Simulation summary

With HSE06 + spin-orbit coupling, we obtain for electrons in NbPd2Sn2Y in Pmn2_1 a Seebeck coefficient at 300 K and a carrier concentration of 1e+18 cm⁻³ of -508 μV K⁻¹, a Seebeck coefficient at 300 K and a carrier concentration of 1e+19 cm⁻³ of -315 μV K⁻¹, a Seebeck coefficient at 300 K and a carrier concentration of 1e+20 cm⁻³ of -148 μV K⁻¹ and a Seebeck coefficient at 300 K and a carrier concentration of 1e+21 cm⁻³ of -42 μV K⁻¹.

With r2SCAN + spin-orbit coupling, we obtain for holes in Cu2HgS2Se2Sn in C2 (remark: The undoped crystal's own electrons and holes change the coefficient by 10 μV/K or more up to 10¹⁹ per cm³ at 300 K, up to 10²⁰ at 600 K and up to 10²⁰ at 900 K, and the second set's often at heavier doping and lower temperature too. Those values, of which some even have their sign reversed, hang on the gap, and on giving electrons and holes the same relaxation time. r2SCAN can close a real gap. HSE06 gives these bands a gap of 0.49 eV) a Seebeck coefficient at 300 K and a carrier concentration of 1e+18 cm⁻³ of -35 μV K⁻¹, a Seebeck coefficient at 300 K and a carrier concentration of 1e+19 cm⁻³ of 103 μV K⁻¹, a Seebeck coefficient at 300 K and a carrier concentration of 1e+20 cm⁻³ of 187 μV K⁻¹ and a Seebeck coefficient at 300 K and a carrier concentration of 1e+21 cm⁻³ of 65 μV K⁻¹.

Calculations on electrons in Ba2HfS5Zn in Cmc2_1 with r2SCAN + spin-orbit coupling yield a Seebeck coefficient at 300 K and a carrier concentration of 1e+18 cm⁻³ of -471 μV K⁻¹, a Seebeck coefficient at 300 K and a carrier concentration of 1e+19 cm⁻³ of -278 μV K⁻¹, a Seebeck coefficient at 300 K and a carrier concentration of 1e+20 cm⁻³ of -113 μV K⁻¹ and a Seebeck coefficient at 300 K and a carrier concentration of 1e+21 cm⁻³ of -19 μV K⁻¹.

With r2SCAN + spin-orbit coupling, we obtain for electrons in CuAu-ordered CuInSe2 (remark: The undoped crystal's own electrons and holes change the coefficient by 10 μV/K or more up to 10¹⁸ per cm³ at 300 K, up to 10¹⁹ at 600 K and up to 10¹⁹ at 900 K, and the second set's often at heavier doping and lower temperature too. Those values hang on the gap, and on giving electrons and holes the same relaxation time. r2SCAN usually makes a gap too narrow) a Seebeck coefficient at 300 K and a carrier concentration of 1e+18 cm⁻³ of -82 μV K⁻¹ and a Seebeck coefficient at 300 K and a carrier concentration of 1e+19 cm⁻³ of -50 μV K⁻¹.

With HSE06 + spin-orbit coupling, we obtain for holes in AgLaO2 in R-3m a Seebeck coefficient at 300 K and a carrier concentration of 1e+18 cm⁻³ of 776 μV K⁻¹, a Seebeck coefficient at 300 K and a carrier concentration of 1e+20 cm⁻³ of 379 μV K⁻¹ and a Seebeck coefficient at 300 K and a carrier concentration of 1e+21 cm⁻³ of 183 μV K⁻¹.

With r2SCAN + spin-orbit coupling, we obtain for electrons in F4SnZn in P-1 a Seebeck coefficient at 300 K and a carrier concentration of 1e+18 cm⁻³ of -453 μV K⁻¹, a Seebeck coefficient at 300 K and a carrier concentration of 1e+19 cm⁻³ of -258 μV K⁻¹, a Seebeck coefficient at 300 K and a carrier concentration of 1e+20 cm⁻³ of -94 μV K⁻¹ and a Seebeck coefficient at 300 K and a carrier concentration of 1e+21 cm⁻³ of -32 μV K⁻¹.

With HSE06 + spin-orbit coupling, we obtain for holes in tetragonal YNbO4 in I41/a a Seebeck coefficient at 300 K and a carrier concentration of 1e+18 cm⁻³ of 730 μV K⁻¹, a Seebeck coefficient at 300 K and a carrier concentration of 1e+19 cm⁻³ of 532 μV K⁻¹, a Seebeck coefficient at 300 K and a carrier concentration of 1e+20 cm⁻³ of 336 μV K⁻¹ and a Seebeck coefficient at 300 K and a carrier concentration of 1e+21 cm⁻³ of 156 μV K⁻¹.

With HSE06 + spin-orbit coupling, we obtain for holes in ordered Sn0.8Ge0.2Te0.8Se0.2 in R3m a Seebeck coefficient at 300 K and a carrier concentration of 1e+18 cm⁻³ of 282 μV K⁻¹, a Seebeck coefficient at 300 K and a carrier concentration of 1e+19 cm⁻³ of 136 μV K⁻¹ and a Seebeck coefficient at 300 K and a carrier concentration of 1e+20 cm⁻³ of 65 μV K⁻¹.

With r2SCAN + spin-orbit coupling, we obtain for holes in Se5Sr6Te in C2/m a Seebeck coefficient at 300 K and a carrier concentration of 1e+18 cm⁻³ of 501 μV K⁻¹, a Seebeck coefficient at 300 K and a carrier concentration of 1e+19 cm⁻³ of 306 μV K⁻¹, a Seebeck coefficient at 300 K and a carrier concentration of 1e+20 cm⁻³ of 132 μV K⁻¹ and a Seebeck coefficient at 300 K and a carrier concentration of 1e+21 cm⁻³ of 37 μV K⁻¹.

Calculations on electrons in Ca3Al2As4 in C2/c with r2SCAN + spin-orbit coupling yield a Seebeck coefficient at 300 K and a carrier concentration of 1e+18 cm⁻³ of -523 μV K⁻¹, a Seebeck coefficient at 300 K and a carrier concentration of 1e+19 cm⁻³ of -326 μV K⁻¹, a Seebeck coefficient at 300 K and a carrier concentration of 1e+20 cm⁻³ of -142 μV K⁻¹ and a Seebeck coefficient at 300 K and a carrier concentration of 1e+21 cm⁻³ of -74 μV K⁻¹.

Calculations on electrons in AuF4Na in I4/mcm with HSE06 + spin-orbit coupling yield a Seebeck coefficient at 300 K and a carrier concentration of 1e+18 cm⁻³ of -747 μV K⁻¹, a Seebeck coefficient at 300 K and a carrier concentration of 1e+19 cm⁻³ of -549 μV K⁻¹, a Seebeck coefficient at 300 K and a carrier concentration of 1e+20 cm⁻³ of -351 μV K⁻¹ and a Seebeck coefficient at 300 K and a carrier concentration of 1e+21 cm⁻³ of -157 μV K⁻¹.

With HSE06 + spin-orbit coupling, we obtain for electrons in Cu2O4Zn in I4_1/amd a Seebeck coefficient at 300 K and a carrier concentration of 1e+18 cm⁻³ of -683 μV K⁻¹, a Seebeck coefficient at 300 K and a carrier concentration of 1e+19 cm⁻³ of -485 μV K⁻¹, a Seebeck coefficient at 300 K and a carrier concentration of 1e+20 cm⁻³ of -287 μV K⁻¹ and a Seebeck coefficient at 300 K and a carrier concentration of 1e+21 cm⁻³ of -97 μV K⁻¹.

Calculations on electrons in Ag2BaS4Zr in I222 with r2SCAN + spin-orbit coupling (remark: The undoped crystal's own electrons and holes change the coefficient by 10 μV/K or more up to 10¹⁸ per cm³ at 900 K, and the second set's often at heavier doping and lower temperature too. Those values hang on the gap, and on giving electrons and holes the same relaxation time. r2SCAN usually makes a gap too narrow. HSE06 gives these bands a gap of 1.59 eV) yield a Seebeck coefficient at 300 K and a carrier concentration of 1e+18 cm⁻³ of -522 μV K⁻¹, a Seebeck coefficient at 300 K and a carrier concentration of 1e+19 cm⁻³ of -326 μV K⁻¹, a Seebeck coefficient at 300 K and a carrier concentration of 1e+20 cm⁻³ of -148 μV K⁻¹ and a Seebeck coefficient at 300 K and a carrier concentration of 1e+21 cm⁻³ of -55 μV K⁻¹.

With r2SCAN + spin-orbit coupling, we obtain for holes in Li2BaMg2Ge2 in R-3m (remark: The undoped crystal's own electrons and holes change the coefficient by 10 μV/K or more up to 10²⁰ per cm³ at 300 K, up to 10²⁰ at 600 K and up to 10²⁰ at 900 K, and the second set's often at heavier doping and lower temperature too. Those values, of which some even have their sign reversed, hang on the overlap, and on giving electrons and holes the same relaxation time. r2SCAN can close a real gap. HSE06 gives these bands no gap) a Seebeck coefficient at 300 K and a carrier concentration of 1e+18 cm⁻³ of -33 μV K⁻¹, a Seebeck coefficient at 300 K and a carrier concentration of 1e+19 cm⁻³ of -29 μV K⁻¹, a Seebeck coefficient at 300 K and a carrier concentration of 1e+20 cm⁻³ of 22 μV K⁻¹ and a Seebeck coefficient at 300 K and a carrier concentration of 1e+21 cm⁻³ of 22 μV K⁻¹.

With r2SCAN + spin-orbit coupling, we obtain for holes in La2O5Ti in Pnma a Seebeck coefficient at 300 K and a carrier concentration of 1e+18 cm⁻³ of 717 μV K⁻¹, a Seebeck coefficient at 300 K and a carrier concentration of 1e+19 cm⁻³ of 518 μV K⁻¹, a Seebeck coefficient at 300 K and a carrier concentration of 1e+20 cm⁻³ of 320 μV K⁻¹ and a Seebeck coefficient at 300 K and a carrier concentration of 1e+21 cm⁻³ of 123 μV K⁻¹.

Calculations on holes in Ba6HfO8 in Fm-3m with r2SCAN + spin-orbit coupling yield a Seebeck coefficient at 300 K and a carrier concentration of 1e+18 cm⁻³ of 643 μV K⁻¹, a Seebeck coefficient at 300 K and a carrier concentration of 1e+19 cm⁻³ of 448 μV K⁻¹, a Seebeck coefficient at 300 K and a carrier concentration of 1e+20 cm⁻³ of 277 μV K⁻¹ and a Seebeck coefficient at 300 K and a carrier concentration of 1e+21 cm⁻³ of 138 μV K⁻¹.